First-principles data

* corundum-type V2O3: LDA density of states within about 0.4 eV of the Fermi level 0.866 states/eV per atom, spin polarisation near the Fermi level 41.91 %, largest spin moment on one atom 1.042 μB; vs experiment: ordered moment = 1.2 μB (for V)
* ordered GeSe0.5Te0.5 (space group P2_1/m), nanosheet, 1 ML: LDA electron affinity 3.9 eV
* Au3Ag4 (space group C2/m): EAM (force field) (remark: without LO-TO splitting) highest zone-center phonon 168 cm⁻¹
* ThSi2-type YSi2, Ca_Y center, substitution level 1/10: N12 substitution energy 1.1 eV
* MgCdZnSe3 (space group P3m1): GGA-PBEsol lowest optical phonon at the zone centre (negative if imaginary) 37.80 cm⁻¹
* Pb3SSe2 (space group P2_1/m), (010) slab, slab thickness = 4.3 Å: GGA-PBEsol electron affinity 3.2 eV
* Sc3CoAl5 (space group Amm2): HSEsol density of states within about 0.4 eV of the Fermi level 0.358 states/eV per atom
* BaIrIn2 (space group Cmcm), (001) slab, slab thickness = 16.1 Å: BEEF-vdW work function 3.7 eV
* ZnGeO3 (space group Pnma), P substituting for O (4-fold site), 1 in 24: HSE lattice constant a 5.130 Å, lattice constant b 7.492 Å, lattice constant c 5.029 Å, mean distance from the doped site to its 4 nearest neighbours 2.282 Å, change in volume per atom 4.537 %
* Na3Sr3Sb2Bi, slab cut parallel to the (10-10) plane, thickness ≈ 14 Å, indices referred to the ordered cell, Eu substituted for the outermost Sr: HSE magnetic moment 0.8 μB per atom
* Ba2SrLu4O9 (space group R32): HSE energy of mixing from Ba3Lu4O9 and Sr3Lu4O9 in the R32 structure 13.55 meV/atom
* PtS2 (space group P63mc), sheet, 2 layers: LDA cleavage energy 0.2 J/m²
* MgWRh2 (space group P4/mmm): GGA-PBEsol (remark: without LO-TO splitting) highest zone-center phonon 290 cm⁻¹
* Ag2O3 (space group Fdd2), vanadium-on-Ag substitution, substitution level 1/12: HSE (remark: doubtful: the cell isn't fully relaxed) substitution energy -7.6 eV
* ordered Cd0.2Hg0.8Se0.8Te0.2 (space group I-4m2), (100) slab, slab thickness = 4.4 Å: vdW-DF-cx ionization energy 5.3 eV
* Rb2PdPtO4 (space group Amm2), (010) slab, slab thickness = 9.7 Å: GGA-PBEsol work function 3.6 eV